Cs2Fe2I5Br [Cm]; HSE06 (remark: doubtful: the cells may be in different spin or electronic states, so their differences needn't come from the stated change); computed band gap 1.5 eV